Relaxed structures from a DFT study of Hf at the coincidence interface of Mo(110) with Al-terminated α-Al2O3(0001)

They can include metastable forms and reference structures, such as a clean host or a free molecule. Learned potentials proposed many of the starting structures, and made any amorphous part.

A periodic cell (Al32HfMo69O48), relaxed in r2SCAN with the first 27 atoms held:
150
Lattice="6.3667 5.1451 0 -5.4572 7.7176 0 0.1768 0.0924 24.0714" pbc="T T T"
O 5.239 6.445 20.442
O 1.099 3.025 20.467
O 3.167 4.872 20.519
O 0.704 5.77 20.513
O -1.648 6.896 20.548
O 0.429 8.667 20.546
O -2.083 9.647 20.523
O 0.149 11.355 20.457
O -1.373 4.248 20.568
O 2.981 7.551 20.59
O -4.165 8.044 20.561
O 2.474 10.257 20.609
Al -0.515 2.808 21.089
Al 4.003 3.462 21.083
Al -3.272 6.664 21.111
Al 1.34 7.282 21.09
Mo -1.256 5.036 23.339
Mo 3.264 7.663 23.337
Mo 2.335 2.534 23.378
Mo 1.412 5.126 23.393
Mo -4.881 7.73 23.399
Mo 2.358 10.253 23.37
Mo 4.191 5.142 23.454
Mo -2.11 7.685 23.47
Mo -0.348 10.283 23.501
Mo 0.545 7.733 23.584
Mo -0.367 2.527 23.663
Mo 1.308 1.154 1.512
Mo 3.084 3.737 1.481
Mo -2.376 3.753 1.492
Mo 0.39 3.769 1.542
Mo -3.249 6.311 1.477
Mo -0.542 6.298 1.526
Mo 2.197 6.324 1.497
Mo -1.457 8.908 1.541
Mo 1.312 8.891 1.536
Mo 0.395 11.462 1.487
Mo 4.893 6.291 1.567
Mo -0.534 2.46 3.745
Mo -1.448 5.031 3.745
Mo 1.288 5.028 3.739
Mo 4.013 5.025 3.738
Mo -5.074 7.6 3.748
Mo -2.354 7.6 3.747
Mo 0.38 7.602 3.748
Mo -0.538 10.179 3.745
Mo 2.197 10.179 3.74
Mo 2.192 2.455 3.751
Mo 3.102 7.611 3.758
Mo 1.273 1.172 5.968
Mo -2.353 3.741 5.971
Mo 0.378 3.743 5.972
Mo 3.112 3.753 5.974
Mo -3.263 6.315 5.972
Mo -0.535 6.32 5.965
Mo 2.193 6.319 5.968
Mo 4.914 6.309 5.971
Mo -1.447 8.892 5.971
Mo 1.28 8.894 5.984
Mo 0.378 11.455 5.965
Mo -0.549 2.456 8.203
Mo 2.224 2.456 8.19
Mo -1.435 5.031 8.186
Mo 1.294 5.04 8.177
Mo 4.008 5.024 8.174
Mo -5.123 7.605 8.187
Mo -2.361 7.607 8.181
Mo 0.386 7.625 8.176
Mo 3.116 7.594 8.206
Mo -0.545 10.178 8.199
Mo 2.196 10.178 8.192
Mo -3.256 6.342 10.347
Mo 1.212 1.099 10.358
Mo 0.497 3.775 10.352
Mo -0.519 6.347 10.369
Mo 2.216 6.293 10.36
Mo 1.243 8.829 10.389
Mo 0.409 11.424 10.366
Mo 3.126 3.697 10.469
Mo -2.385 3.802 10.453
Mo 4.897 6.306 10.491
Mo -1.434 8.914 10.484
Mo -1.308 5.09 12.326
Mo 2.163 1.975 12.377
Mo -0.458 2.675 12.364
Al 3.076 7.389 12.752
Hf 2.177 10.238 12.796
Al 1.692 4.617 13.12
Al 6.047 5.246 13.081
Al -0.856 8.499 13.271
O 1.954 8.528 13.733
O 2.338 6.1 13.92
O 1.697 11.827 13.886
O 0.491 1.64 13.961
O 0.023 4.365 13.95
O -2.396 5.571 13.983
O -0.241 7.004 14.028
O 4.432 7.595 13.953
O -2.552 8.438 14.01
O 2.523 3.266 14.052
O 4.641 5.001 14.086
O -0.164 9.972 14.135
Al 4.119 3.523 14.912
Al -3.208 6.916 14.918
Al 1.3 7.277 14.942
Al -0.543 2.882 15.058
Al 1.975 1.842 15.327
Al -0.841 5.659 15.267
Al 3.81 6.19 15.264
Al 0.906 10.086 15.64
O -1.371 4.091 16.138
O 0.753 5.935 16.149
O 2.747 7.518 16.145
O -4.065 7.971 16.145
O 0.91 3.064 16.199
O 3.21 4.681 16.165
O 5.317 6.648 16.207
O -1.841 6.917 16.203
O 0.487 8.464 16.221
O -1.911 9.851 16.192
O 2.548 10.459 16.153
O 0.017 11.457 16.268
Al 1.626 4.591 17.057
Al 6.181 5.272 17.086
Al -1.137 8.427 17.115
Al 3.432 9.061 17.053
Al -0.437 2.846 17.63
Al 4.09 3.502 17.58
Al -3.18 6.684 17.586
Al 1.361 7.324 17.578
O 0.422 1.434 18.348
O 0.218 4.397 18.348
O 4.769 5.042 18.346
O 2.479 3.376 18.359
O -2.343 5.296 18.387
O 2.227 5.954 18.362
O -0.262 7.21 18.386
O 4.297 7.896 18.374
O -2.521 8.23 18.375
O 2.04 8.87 18.371
O -0.508 9.783 18.357
O 1.582 11.725 18.374
Al 1.911 1.761 19.414
Al -0.794 5.642 19.423
Al 3.761 6.283 19.398
Al 1.003 10.104 19.434
Al 1.65 4.522 19.638
Al 6.164 5.146 19.653
Al -1.103 8.383 19.693
Al 3.472 9.049 19.683

A periodic cell (Al32HfMo69O48), relaxed in r2SCAN with the first 27 atoms held:
150
Lattice="6.3667 5.1451 0 -5.4572 7.7176 0 0.1768 0.0924 24.0714" pbc="T T T"
O 5.239 6.445 20.442
O 1.099 3.025 20.467
O 3.167 4.872 20.519
O 0.704 5.77 20.513
O -1.648 6.896 20.548
O 0.429 8.667 20.546
O -2.083 9.647 20.523
O 0.149 11.355 20.457
O -1.373 4.248 20.568
O 2.981 7.551 20.59
O -4.165 8.044 20.561
O 2.474 10.257 20.609
Al -0.515 2.808 21.089
Al 4.003 3.462 21.083
Al -3.272 6.664 21.111
Al 1.34 7.282 21.09
Mo -1.256 5.036 23.339
Mo 3.264 7.663 23.337
Mo 2.335 2.534 23.378
Mo 1.412 5.126 23.393
Mo -4.881 7.73 23.399
Mo 2.358 10.253 23.37
Mo 4.191 5.142 23.454
Mo -2.11 7.685 23.47
Mo -0.348 10.283 23.501
Mo 0.545 7.733 23.584
Mo -0.367 2.527 23.663
Mo 1.299 1.142 1.516
Mo -2.384 3.745 1.497
Mo 3.076 3.729 1.481
Mo 0.384 3.76 1.541
Mo -3.256 6.304 1.473
Mo -0.548 6.289 1.526
Mo 2.19 6.315 1.5
Mo -1.465 8.899 1.539
Mo 1.307 8.883 1.537
Mo 0.386 11.448 1.493
Mo 4.886 6.279 1.563
Mo -0.547 2.446 3.748
Mo -1.462 5.01 3.737
Mo 1.278 5.013 3.743
Mo 4.005 5.011 3.742
Mo -5.086 7.585 3.749
Mo 0.363 7.585 3.749
Mo -0.55 10.165 3.74
Mo 2.182 2.442 3.752
Mo -2.365 7.581 3.752
Mo 3.094 7.591 3.751
Mo 2.181 10.158 3.751
Mo 1.253 1.152 5.963
Mo -2.37 3.716 5.984
Mo 0.361 3.716 5.97
Mo 3.099 3.727 5.975
Mo -3.279 6.299 5.965
Mo -0.545 6.291 5.962
Mo 2.176 6.288 5.968
Mo 4.894 6.284 5.98
Mo -1.471 8.869 5.977
Mo 1.271 8.873 5.966
Mo 0.359 11.432 5.975
Mo -0.556 2.424 8.208
Mo 2.189 2.432 8.208
Mo -1.471 4.989 8.161
Mo 1.303 5 8.179
Mo 3.988 5 8.192
Mo -5.133 7.565 8.198
Mo -2.4 7.587 8.152
Mo 0.364 7.584 8.157
Mo 3.093 7.569 8.231
Mo -0.566 10.149 8.21
Mo 2.155 10.151 8.198
Mo -0.481 6.395 10.181
Mo 1.181 1.04 10.375
Mo 0.39 3.746 10.379
Mo -3.261 6.249 10.399
Mo 2.167 6.244 10.4
Mo 1.241 8.847 10.442
Mo 0.34 11.395 10.431
Mo 3.064 3.652 10.475
Mo -2.383 3.758 10.456
Mo 4.86 6.258 10.501
Mo -1.5 8.835 10.463
Mo -0.474 2.571 12.347
Mo 2.018 10.255 12.346
Mo 2.066 1.965 12.398
Hf -1.162 5.527 12.59
Al 3.019 7.72 12.847
Al 1.811 4.65 13.12
Al 6.08 5.114 13.147
Al -0.942 8.568 13.237
O 0.071 4.346 13.853
O 2.328 6.238 13.871
O -0.233 7.037 13.92
O 1.93 8.796 13.934
O 0.477 1.586 13.987
O 4.442 7.659 13.961
O -2.619 8.382 14.002
O 1.647 11.591 13.969
O 2.507 3.259 14.055
O 4.601 5.008 14.068
O -0.344 9.988 14.078
O -2.266 5.555 14.182
Al 4.102 3.52 14.938
Al 1.279 7.36 14.943
Al -3.247 6.84 14.953
Al -0.523 2.884 15.052
Al 3.802 6.219 15.247
Al 1.968 1.808 15.344
Al 1.04 10.113 15.304
Al -0.883 5.669 15.459
O 3.203 4.703 16.145
O 0.756 5.953 16.123
O -4.08 7.954 16.146
O 0.916 3.068 16.188
O -1.344 4.067 16.188
O 5.316 6.645 16.195
O -1.83 6.974 16.247
O 2.746 7.528 16.16
O 0.489 8.525 16.171
O -1.947 9.859 16.212
O 2.576 10.496 16.205
O 0.039 11.406 16.22
Al 1.641 4.594 17.06
Al 6.163 5.234 17.061
Al -1.106 8.475 17.107
Al 3.413 9.077 17.063
Al -0.443 2.839 17.625
Al 4.111 3.483 17.564
Al -3.187 6.695 17.601
Al 1.371 7.354 17.572
O 0.419 1.43 18.342
O 0.224 4.4 18.342
O 4.767 5.033 18.33
O 2.489 3.387 18.354
O -2.333 5.304 18.398
O 2.224 5.963 18.355
O -0.247 7.22 18.379
O 4.295 7.894 18.382
O -2.518 8.24 18.385
O 2.044 8.877 18.384
O -0.508 9.783 18.371
O 1.577 11.725 18.39
Al 1.912 1.762 19.405
Al -0.79 5.646 19.421
Al 3.761 6.285 19.389
Al 1.005 10.112 19.424
Al 1.652 4.523 19.634
Al 6.166 5.149 19.642
Al -1.103 8.386 19.687
Al 3.474 9.05 19.685

A periodic cell (Al32HfMo69O48), relaxed in r2SCAN with the first 27 atoms held:
150
Lattice="6.3667 5.1451 0 -5.4572 7.7176 0 0.1768 0.0924 24.0714" pbc="T T T"
O 5.239 6.445 20.442
O 1.099 3.025 20.467
O 3.167 4.872 20.519
O 0.704 5.77 20.513
O -1.648 6.896 20.548
O 0.429 8.667 20.546
O -2.083 9.647 20.523
O 0.149 11.355 20.457
O -1.373 4.248 20.568
O 2.981 7.551 20.59
O -4.165 8.044 20.561
O 2.474 10.257 20.609
Al -0.515 2.808 21.089
Al 4.003 3.462 21.083
Al -3.272 6.664 21.111
Al 1.34 7.282 21.09
Mo -1.256 5.036 23.339
Mo 3.264 7.663 23.337
Mo 2.335 2.534 23.378
Mo 1.412 5.126 23.393
Mo -4.881 7.73 23.399
Mo 2.358 10.253 23.37
Mo 4.191 5.142 23.454
Mo -2.11 7.685 23.47
Mo -0.348 10.283 23.501
Mo 0.545 7.733 23.584
Mo -0.367 2.527 23.663
Mo 1.323 1.169 1.517
Mo -2.359 3.768 1.495
Mo 0.408 3.785 1.535
Mo 3.102 3.753 1.481
Mo -3.234 6.325 1.472
Mo -0.526 6.314 1.527
Mo 2.213 6.339 1.496
Mo -1.443 8.923 1.539
Mo 1.33 8.906 1.532
Mo 0.409 11.474 1.487
Mo 4.91 6.304 1.567
Mo -0.505 2.481 3.749
Mo 2.224 2.482 3.748
Mo -1.419 5.052 3.737
Mo 1.319 5.051 3.74
Mo 4.044 5.051 3.735
Mo -5.039 7.625 3.742
Mo 0.409 7.627 3.746
Mo -0.503 10.208 3.742
Mo 2.227 10.206 3.737
Mo -2.32 7.626 3.752
Mo 3.133 7.635 3.754
Mo 1.325 1.214 5.958
Mo -2.308 3.788 5.965
Mo 0.423 3.792 5.97
Mo 3.159 3.787 5.979
Mo -3.209 6.361 5.972
Mo -0.473 6.365 5.963
Mo 2.25 6.354 5.965
Mo 4.972 6.353 5.963
Mo -1.399 8.929 5.963
Mo 1.333 8.927 5.977
Mo 0.426 11.493 5.971
Mo -0.495 2.513 8.162
Mo 2.278 2.512 8.175
Mo -1.377 5.096 8.194
Mo 1.345 5.092 8.19
Mo 4.064 5.062 8.195
Mo 3.17 7.642 8.2
Mo -5.044 7.651 8.185
Mo -2.271 7.658 8.157
Mo 0.454 7.67 8.16
Mo -0.449 10.222 8.193
Mo 2.256 10.228 8.192
Mo 1.281 1.217 10.273
Mo -2.275 3.826 10.378
Mo 0.524 3.824 10.389
Mo 3.237 3.811 10.38
Mo 2.28 6.34 10.372
Mo -0.431 6.426 10.382
Mo -3.163 6.474 10.414
Mo -1.331 9.007 10.402
Mo 0.463 11.522 10.43
Mo 4.981 6.359 10.487
Mo 1.418 8.988 10.477
Mo -0.473 2.67 12.332
Mo -1.321 5.145 12.371
Mo 2.482 10.458 12.412
Hf -3.059 9.502 12.699
Al 2.989 7.675 12.803
Al 1.642 4.773 13.045
Al -0.118 8.571 13.019
Al 6.054 5.096 13.13
O 2.542 3.41 13.848
O 1.709 8.726 13.801
O 0.46 1.603 13.896
O 0.03 4.382 13.932
O 2.328 6.237 13.88
O 4.398 7.675 13.947
O -0.219 7.01 13.953
O 1.597 11.558 13.986
O 4.623 5.028 14.097
O -2.341 5.545 14.058
O -0.461 9.967 14.079
O -2.757 8.313 14.216
Al 4.043 3.539 14.917
Al -0.547 2.897 15.034
Al -3.276 6.753 15.003
Al 1.265 7.306 14.987
Al 3.79 6.22 15.228
Al -0.858 5.679 15.268
Al 0.95 10.114 15.309
Al 1.912 1.661 15.554
O 3.17 4.696 16.128
O 0.738 5.942 16.141
O 2.737 7.531 16.143
O 0.915 3.037 16.167
O -1.354 4.079 16.161
O 5.313 6.638 16.183
O -1.849 6.9 16.247
O -4.139 7.847 16.245
O 0.473 8.516 16.179
O -1.985 9.849 16.235
O 2.533 10.44 16.163
O -0.015 11.388 16.23
Al 3.414 9.073 17.043
Al 1.617 4.598 17.053
Al 6.097 5.205 17.089
Al -1.116 8.422 17.093
Al -0.462 2.837 17.616
Al 4.085 3.451 17.569
Al -3.205 6.677 17.619
Al 1.361 7.349 17.583
O 0.402 1.423 18.342
O 0.215 4.388 18.339
O 4.74 5.015 18.338
O 2.468 3.377 18.354
O -2.35 5.29 18.401
O 2.218 5.957 18.356
O -0.257 7.21 18.384
O 4.285 7.885 18.375
O -2.53 8.227 18.382
O 2.039 8.869 18.381
O -0.523 9.763 18.374
O 1.555 11.695 18.407
Al 1.904 1.757 19.411
Al -0.795 5.642 19.416
Al 3.754 6.284 19.394
Al 1 10.106 19.422
Al 1.648 4.521 19.633
Al 6.163 5.143 19.653
Al -1.104 8.386 19.683
Al 3.47 9.05 19.679

A periodic cell (Al32HfMo70O48), relaxed in r2SCAN with the first 27 atoms held:
151
Lattice="6.3667 5.1451 0 -5.4572 7.7176 0 0.1768 0.0924 24.0714" pbc="T T T"
O 5.239 6.445 20.442
O 1.099 3.025 20.467
O 3.167 4.872 20.519
O 0.704 5.77 20.513
O -1.648 6.896 20.548
O 0.429 8.667 20.546
O -2.083 9.647 20.523
O 0.149 11.355 20.457
O -1.373 4.248 20.568
O 2.981 7.551 20.59
O -4.165 8.044 20.561
O 2.474 10.257 20.609
Al -0.515 2.808 21.089
Al 4.003 3.462 21.083
Al -3.272 6.664 21.111
Al 1.34 7.282 21.09
Mo -1.256 5.036 23.339
Mo 3.264 7.663 23.337
Mo 2.335 2.534 23.378
Mo 1.412 5.126 23.393
Mo -4.881 7.73 23.399
Mo 2.358 10.253 23.37
Mo 4.191 5.142 23.454
Mo -2.11 7.685 23.47
Mo -0.348 10.283 23.501
Mo 0.545 7.733 23.584
Mo -0.367 2.527 23.663
Mo 1.304 1.157 1.508
Mo 3.079 3.741 1.474
Mo -2.38 3.757 1.486
Mo 0.385 3.771 1.534
Mo -3.255 6.315 1.469
Mo -0.548 6.302 1.521
Mo 2.191 6.326 1.493
Mo -1.462 8.91 1.536
Mo 1.309 8.895 1.53
Mo 0.39 11.464 1.484
Mo 4.887 6.293 1.562
Mo -0.548 2.463 3.733
Mo 2.182 2.461 3.74
Mo -1.462 5.032 3.725
Mo 1.274 5.034 3.731
Mo 4.002 5.03 3.728
Mo -5.083 7.602 3.737
Mo -2.362 7.605 3.739
Mo 0.367 7.605 3.739
Mo 3.087 7.615 3.746
Mo -0.546 10.184 3.732
Mo 2.187 10.182 3.732
Mo 1.264 1.179 5.943
Mo 2.18 6.325 5.95
Mo -2.371 3.754 5.959
Mo 0.349 3.766 5.953
Mo 3.096 3.76 5.953
Mo -3.266 6.321 5.958
Mo -0.545 6.338 5.954
Mo 4.896 6.322 5.952
Mo -1.459 8.894 5.955
Mo 1.263 8.897 5.973
Mo 0.371 11.456 5.952
Mo 2.179 2.462 8.123
Mo 4.001 5.041 8.132
Mo -5.114 7.604 8.141
Mo -0.573 2.462 8.161
Mo -1.468 5.052 8.189
Mo 1.246 5.069 8.158
Mo -2.362 7.621 8.182
Mo 0.37 7.625 8.164
Mo 3.072 7.604 8.207
Mo -0.547 10.178 8.185
Mo 2.178 10.17 8.193
Mo 1.179 1.164 10.306
Mo 2.981 3.723 10.253
Mo 0.384 3.774 10.335
Mo 0.473 11.543 10.32
Mo -2.367 3.755 10.377
Mo 2.174 6.307 10.372
Mo -3.227 6.405 10.436
Mo -0.522 6.377 10.409
Mo -1.421 8.912 10.421
Mo 4.86 6.293 10.478
Mo 1.288 8.945 10.506
Mo -0.518 2.643 12.347
Mo 2.07 1.916 12.402
Mo -1.407 5.042 12.369
Mo 2.377 10.358 12.438
Hf -1.057 11.082 12.475
Al 2.948 7.712 12.833
Al 1.618 4.731 13.043
Al 6.308 5.202 13.101
Al -1.012 8.321 13.228
O 2.608 3.392 13.921
O 0.027 4.365 13.942
O 2.325 6.227 13.879
O 0.51 1.62 13.982
O 4.702 4.899 13.988
O -0.22 6.999 14.043
O 4.413 7.604 13.96
O -2.67 8.35 14.034
O 1.884 8.811 13.976
O 1.63 11.562 14.019
O -2.303 5.562 14.079
O -0.46 9.923 14.101
Al -3.233 6.776 14.993
Al 1.28 7.358 14.977
Al -0.538 2.9 15.053
Al 4.052 3.515 15.122
Al 3.787 6.244 15.216
Al -0.827 5.667 15.291
Al 1.054 10.077 15.289
Al 1.929 1.73 15.394
O 3.203 4.739 16.135
O 0.934 3.057 16.17
O -1.342 4.073 16.176
O 0.766 5.955 16.156
O 5.322 6.613 16.158
O -1.825 6.93 16.233
O 2.752 7.53 16.169
O -4.093 7.909 16.169
O 0.483 8.537 16.195
O -1.984 9.847 16.229
O 2.579 10.478 16.205
O 0.027 11.372 16.248
Al 1.634 4.607 17.064
Al 6.156 5.224 17.078
Al -1.107 8.43 17.109
Al 3.429 9.073 17.063
Al -0.441 2.85 17.625
Al -3.182 6.674 17.61
Al 1.372 7.345 17.581
Al 4.13 3.462 17.665
O 0.418 1.43 18.332
O 0.23 4.393 18.345
O 4.766 5.031 18.339
O 2.488 3.387 18.356
O -2.332 5.293 18.406
O 2.23 5.958 18.364
O -0.249 7.214 18.386
O 4.302 7.887 18.378
O -2.52 8.23 18.38
O 2.05 8.871 18.388
O -0.507 9.76 18.389
O 1.573 11.718 18.393
Al 1.907 1.753 19.417
Al -0.79 5.643 19.425
Al 3.758 6.29 19.402
Al 1.013 10.1 19.44
Al 1.65 4.524 19.642
Al 6.167 5.146 19.655
Al -1.103 8.381 19.694
Al 3.476 9.049 19.687

A periodic cell (Al32HfMo69O48), relaxed in r2SCAN with the first 27 atoms held:
150
Lattice="6.3667 5.1451 0 -5.4572 7.7176 0 0.1768 0.0924 24.0714" pbc="T T T"
O 5.239 6.445 20.442
O 1.099 3.025 20.467
O 3.167 4.872 20.519
O 0.704 5.77 20.513
O -1.648 6.896 20.548
O 0.429 8.667 20.546
O -2.083 9.647 20.523
O 0.149 11.355 20.457
O -1.373 4.248 20.568
O 2.981 7.551 20.59
O -4.165 8.044 20.561
O 2.474 10.257 20.609
Al -0.515 2.808 21.089
Al 4.003 3.462 21.083
Al -3.272 6.664 21.111
Al 1.34 7.282 21.09
Mo -1.256 5.036 23.339
Mo 3.264 7.663 23.337
Mo 2.335 2.534 23.378
Mo 1.412 5.126 23.393
Mo -4.881 7.73 23.399
Mo 2.358 10.253 23.37
Mo 4.191 5.142 23.454
Mo -2.11 7.685 23.47
Mo -0.348 10.283 23.501
Mo 0.545 7.733 23.584
Mo -0.367 2.527 23.663
Mo 1.316 1.16 1.514
Mo 3.091 3.746 1.481
Mo -2.368 3.764 1.494
Mo 0.397 3.776 1.54
Mo -3.242 6.32 1.476
Mo -0.533 6.31 1.526
Mo 2.204 6.331 1.5
Mo -1.451 8.92 1.541
Mo 1.323 8.898 1.535
Mo 0.402 11.467 1.488
Mo 4.9 6.296 1.568
Mo -0.519 2.475 3.747
Mo -1.436 5.041 3.741
Mo 1.301 5.041 3.742
Mo 4.032 5.039 3.739
Mo -5.058 7.616 3.75
Mo 0.39 7.617 3.749
Mo -0.52 10.195 3.742
Mo 2.21 10.195 3.745
Mo 2.21 2.475 3.756
Mo -2.334 7.613 3.754
Mo 3.116 7.623 3.761
Mo 1.298 1.192 5.958
Mo -2.328 3.774 5.971
Mo 0.396 3.772 5.978
Mo 3.13 3.774 5.976
Mo -3.236 6.342 5.966
Mo -0.497 6.347 5.978
Mo 2.228 6.344 5.961
Mo 4.94 6.34 5.974
Mo -1.427 8.917 5.972
Mo 1.304 8.914 5.984
Mo 0.403 11.478 5.975
Mo -0.503 2.496 8.166
Mo 2.252 2.494 8.183
Mo -1.423 5.077 8.188
Mo 1.326 5.072 8.211
Mo 4.045 5.061 8.186
Mo -5.077 7.618 8.17
Mo -2.33 7.646 8.177
Mo 0.418 7.65 8.166
Mo 3.132 7.631 8.212
Mo -0.497 10.202 8.215
Mo 2.226 10.203 8.209
Mo 1.219 1.174 10.331
Mo -2.272 3.805 10.405
Mo 0.511 3.863 10.353
Mo 2.246 6.348 10.363
Mo 4.887 6.251 10.402
Mo -3.219 6.435 10.414
Mo -0.479 6.457 10.38
Mo -1.387 8.962 10.428
Mo 0.437 11.462 10.415
Mo 3.157 3.708 10.481
Mo 1.378 8.948 10.495
Mo 2.241 1.968 12.36
Mo -1.356 5.255 12.373
Mo 2.443 10.37 12.436
Hf -0.529 2.637 12.451
Al 2.915 7.685 12.864
Al 1.675 4.638 13.141
Al 6.064 5.054 13.16
Al -0.924 8.463 13.291
O -0.018 4.306 13.911
O 2.282 6.196 13.862
O 1.881 8.774 13.94
O 0.455 1.567 13.974
O 2.454 3.258 14.048
O -0.247 6.976 13.983
O 4.381 7.6 13.981
O -2.632 8.362 13.988
O 1.632 11.559 13.971
O 4.585 4.979 14.073
O -2.329 5.554 14.09
O -0.404 9.944 14.092
Al 4.067 3.486 14.934
Al -3.251 6.822 14.963
Al 1.254 7.331 14.969
Al -0.579 2.864 15.115
Al 1.93 1.789 15.328
Al -0.871 5.655 15.31
Al 3.773 6.183 15.252
Al 1.015 10.081 15.274
O 3.179 4.675 16.146
O 0.738 5.925 16.13
O -4.098 7.936 16.14
O 0.885 3.042 16.204
O -1.377 4.076 16.179
O 5.288 6.614 16.204
O -1.84 6.934 16.223
O 2.729 7.502 16.166
O 0.476 8.509 16.186
O -1.984 9.837 16.21
O 2.556 10.478 16.187
O 0.018 11.381 16.213
Al 1.613 4.582 17.058
Al 6.149 5.205 17.057
Al -1.127 8.448 17.091
Al 3.399 9.071 17.052
Al 4.094 3.465 17.557
Al -3.189 6.675 17.59
Al 1.357 7.34 17.575
Al -0.449 2.829 17.653
O 0.412 1.413 18.348
O 4.758 5.016 18.331
O 2.476 3.375 18.358
O 0.213 4.389 18.353
O -2.345 5.293 18.403
O 2.216 5.951 18.36
O -0.258 7.208 18.383
O 4.286 7.884 18.386
O -2.526 8.224 18.379
O 2.037 8.868 18.384
O -0.522 9.77 18.371
O 1.572 11.713 18.384
Al 1.912 1.758 19.4
Al -0.795 5.644 19.416
Al 3.758 6.28 19.386
Al 1 10.109 19.415
Al 1.651 4.522 19.632
Al 6.166 5.147 19.638
Al -1.103 8.384 19.678
Al 3.471 9.05 19.68

A periodic cell (Al32HfMo70O48), relaxed in r2SCAN with the first 27 atoms held:
151
Lattice="6.3667 5.1451 0 -5.4572 7.7176 0 0.1768 0.0924 24.0714" pbc="T T T"
O 5.239 6.445 20.442
O 1.099 3.025 20.467
O 3.167 4.872 20.519
O 0.704 5.77 20.513
O -1.648 6.896 20.548
O 0.429 8.667 20.546
O -2.083 9.647 20.523
O 0.149 11.355 20.457
O -1.373 4.248 20.568
O 2.981 7.551 20.59
O -4.165 8.044 20.561
O 2.474 10.257 20.609
Al -0.515 2.808 21.089
Al 4.003 3.462 21.083
Al -3.272 6.664 21.111
Al 1.34 7.282 21.09
Mo -1.256 5.036 23.339
Mo 3.264 7.663 23.337
Mo 2.335 2.534 23.378
Mo 1.412 5.126 23.393
Mo -4.881 7.73 23.399
Mo 2.358 10.253 23.37
Mo 4.191 5.142 23.454
Mo -2.11 7.685 23.47
Mo -0.348 10.283 23.501
Mo 0.545 7.733 23.584
Mo -0.367 2.527 23.663
Mo 1.279 1.1 1.51
Mo -2.406 3.698 1.486
Mo 0.363 3.717 1.539
Mo 3.055 3.685 1.474
Mo -0.572 6.244 1.514
Mo -3.28 6.259 1.465
Mo 2.167 6.272 1.49
Mo 1.285 8.84 1.534
Mo -1.486 8.854 1.534
Mo 0.366 11.411 1.486
Mo 4.865 6.237 1.554
Mo -0.583 2.365 3.735
Mo 2.142 2.361 3.737
Mo -1.498 4.931 3.721
Mo 1.239 4.932 3.731
Mo 3.964 4.931 3.726
Mo -5.124 7.505 3.733
Mo -2.399 7.503 3.736
Mo 0.326 7.504 3.737
Mo 3.051 7.508 3.741
Mo -0.59 10.084 3.729
Mo 2.148 10.084 3.727
Mo 1.199 1.026 5.947
Mo -3.333 6.167 5.939
Mo -0.606 6.168 5.949
Mo 0.299 11.307 5.948
Mo -2.431 3.59 5.95
Mo 0.3 3.597 5.953
Mo 3.034 3.603 5.964
Mo 2.116 6.162 5.95
Mo 4.84 6.164 5.95
Mo -1.535 8.746 5.955
Mo 1.192 8.733 5.952
Mo 3.908 4.838 8.146
Mo -2.442 7.407 8.144
Mo 0.275 7.407 8.142
Mo 2.074 9.964 8.135
Mo 1.158 12.564 8.139
Mo -0.641 2.267 8.171
Mo 2.104 2.279 8.183
Mo -1.521 4.832 8.161
Mo 1.199 4.859 8.189
Mo 2.999 7.402 8.174
Mo -0.643 9.977 8.187
Mo -3.427 6.003 10.195
Mo -4.32 8.611 10.327
Mo 0.238 11.235 10.35
Mo 0.282 3.553 10.371
Mo 2.065 6.053 10.369
Mo 4.802 6.06 10.442
Mo -1.559 8.645 10.396
Mo 1.109 8.593 10.438
Mo 3.859 8.617 10.368
Mo 2.977 3.523 10.452
Mo -0.668 6.062 10.456
Mo -0.553 2.266 12.328
Mo 1.841 9.976 12.334
Mo 2.009 2.073 12.4
Mo -1.601 4.656 12.441
Hf -2.816 7.099 12.465
Al 2.958 7.586 12.779
Al 0.331 12.339 12.83
Al 1.635 4.788 13.119
Al -0.709 8.675 13.209
O -4.544 6.644 13.746
O 2.34 6.29 13.931
O 4.427 7.771 13.914
O 0.56 1.878 14.025
O 2.548 3.436 13.971
O 0.015 4.562 13.964
O -2.534 8.533 13.992
O 1.934 8.88 14.048
O -0.227 10.195 14.003
O 4.673 5.105 14.08
O -2.207 5.801 14.065
O -0.169 7.253 14.097
Al 4.08 3.632 14.939
Al -0.491 3.047 15.024
Al 1.333 7.43 15.022
Al -3.279 6.806 15.118
Al -0.774 5.815 15.249
Al 1.94 1.897 15.325
Al 3.839 6.299 15.263
Al 1.007 10.101 15.415
O -1.348 4.193 16.14
O -4.088 8.03 16.13
O 0.94 3.164 16.215
O 3.232 4.777 16.159
O 0.79 6.046 16.182
O 5.346 6.743 16.184
O 2.786 7.594 16.19
O -1.927 9.919 16.159
O 2.567 10.542 16.192
O 0.058 11.463 16.21
O -1.834 6.999 16.267
O 0.502 8.592 16.256
Al 1.648 4.666 17.069
Al 6.171 5.308 17.054
Al -1.121 8.507 17.109
Al 3.469 9.121 17.067
Al -0.418 2.887 17.608
Al 4.118 3.525 17.569
Al 1.369 7.384 17.607
Al -3.149 6.728 17.677
O 0.428 1.464 18.339
O 4.781 5.067 18.324
O 2.501 3.417 18.354
O 0.233 4.434 18.356
O -2.328 5.322 18.412
O 2.237 5.997 18.374
O -0.254 7.25 18.402
O 4.32 7.93 18.381
O -2.516 8.281 18.389
O 2.06 8.91 18.391
O -0.513 9.819 18.368
O 1.589 11.752 18.386
Al 1.911 1.78 19.411
Al -0.781 5.652 19.427
Al 3.767 6.299 19.394
Al 1.006 10.116 19.429
Al 1.654 4.528 19.639
Al 6.167 5.153 19.644
Al -1.101 8.391 19.696
Al 3.476 9.054 19.69
